First-principles data

Crystal & Symmetry & Functional & Result \\
\hline
TaBS & R3̄m & r2SCAN+rVV10 & mean Ta Bader volume 11.5 Å³; mean B Bader volume 8.6 Å³; mean S Bader volume 21.9 Å³ \\
C₁₈H₁₃Br & P1̄ & r2SCAN+rVV10 & mean C Bader volume 11.1 Å³; mean H Bader volume 6.6 Å³; mean Br Bader volume 35.6 Å³ \\
MnNiSb₂ & P3̄m1 & DFT-r2SCAN & mean Mn Bader volume 13.2 Å³; mean Ni Bader volume 13.4 Å³; mean Sb Bader volume 25.3 Å³ \\
GaZr₂(PO₄)₃ & R3̄c & DFT-r2SCAN & mean Ga Bader volume 25.6 Å³; mean Zr Bader volume 10.0 Å³; mean P Bader volume 2.8 Å³; mean O Bader volume 17.0 Å³ \\
Cs₂GeTe₃ & C2/m & r2SCAN+rVV10 & mean Cs Bader volume 41.5 Å³; mean Ge Bader volume 20.6 Å³; mean Te Bader volume 53.4 Å³ \\
PtInTeO₆ & P4₂nm & DFT-r2SCAN & mean Pt Bader volume 13.2 Å³; mean In Bader volume 11.5 Å³; mean Te Bader volume 10.8 Å³; mean O Bader volume 12.4 Å³ \\
rock salt lanthanum monoselenide & Fm3̄m & r2SCAN+rVV10 & mean La Bader volume 23.5 Å³; mean Se Bader volume 32.7 Å³ \\
KMnVTe₃ & P2₁/m & r2SCAN+rVV10 & mean K Bader volume 22.1 Å³; mean Mn Bader volume 14.9 Å³; mean V Bader volume 12.7 Å³; mean Te Bader volume 42.2 Å³ \\
C₁₃H₂₁BrMgO & P1̄ & r2SCAN+rVV10 & mean Mg Bader volume 6.4 Å³; mean H Bader volume 6.9 Å³; mean C Bader volume 10.2 Å³; mean O Bader volume 13.0 Å³; mean Br Bader volume 42.0 Å³ \\
HgBeTe₂ & Pna2₁ & r2SCAN+rVV10 & mean Hg Bader volume 28.0 Å³; mean Be Bader volume 3.0 Å³; mean Te Bader volume 39.9 Å³ \\
Ca3Zn3Al & C2/m & DFT-r2SCAN & mean Ca Bader volume 16.3 Å³; mean Zn Bader volume 33.1 Å³; mean Al Bader volume 21.3 Å³ \\
Sr₄CaY₃Te₈ & R3̄m & r2SCAN+rVV10 & mean Sr Bader volume 20.2 Å³; mean Ca Bader volume 14.6 Å³; mean Y Bader volume 17.6 Å³; mean Te Bader volume 46.9 Å³ \\
NaTl₂SnCl₅ & Cmc2₁ & r2SCAN+rVV10 & mean Na Bader volume 9.6 Å³; mean Tl Bader volume 31.5 Å³; mean Sn Bader volume 25.1 Å³; mean Cl Bader volume 32.1 Å³ \\
Ta3SBr4Cl3 & P3m1 & r2SCAN+rVV10 & mean Ta Bader volume 13.5 Å³; mean S Bader volume 24.6 Å³; mean Br Bader volume 29.9 Å³; mean Cl Bader volume 25.7 Å³ \\
MgNi₄Ag & F4̄3m & DFT-r2SCAN & mean Mg Bader volume 5.4 Å³; mean Ni Bader volume 13.3 Å³; mean Ag Bader volume 17.6 Å³ \\
Tl₄Ba₃O₉ & R3 & DFT-r2SCAN & mean Tl Bader volume 16.3 Å³; mean Ba Bader volume 25.3 Å³; mean O Bader volume 14.5 Å³ \\
Ba₃Cu₄Ga₂ & C2/m & DFT-r2SCAN & mean Ba Bader volume 30.6 Å³; mean Cu Bader volume 21.7 Å³; mean Ga Bader volume 25.2 Å³ \\
stannite Cu2CdSnSe4 & I-42m & DFT-r2SCAN & mean Cu Bader volume 15.6 Å³; mean Cd Bader volume 21.9 Å³; mean Sn Bader volume 22.2 Å³; mean Se Bader volume 30.3 Å³ \\
arsenic monoselenide & Pmma & r2SCAN+rVV10 & mean As Bader volume 23.1 Å³; mean Se Bader volume 35.5 Å³ \\
InHf₄N₃ & P6₃/mmc & DFT-r2SCAN & mean In Bader volume 25.0 Å³; mean Hf Bader volume 13.0 Å³; mean N Bader volume 12.0 Å³ \\
MgRh3Al2 & P-3m1 & DFT-r2SCAN & mean Mg Bader volume 4.7 Å³; mean Rh Bader volume 21.8 Å³; mean Al Bader volume 5.6 Å³ \\
Tb₄CoCd & F4̄3m & DFT-r2SCAN & mean Tb Bader volume 23.1 Å³; mean Co Bader volume 26.3 Å³; mean Cd Bader volume 30.8 Å³ \\
Sr₅Rh₂Ag & I4/mcm & DFT-r2SCAN & mean Sr Bader volume 24.6 Å³; mean Rh Bader volume 39.0 Å³; mean Ag Bader volume 52.6 Å³ \\
KNa₂Tl₃F₆ & C2/m & DFT-r2SCAN & mean K Bader volume 19.0 Å³; mean Na Bader volume 8.4 Å³; mean Tl Bader volume 27.0 Å³; mean F Bader volume 16.2 Å³ \\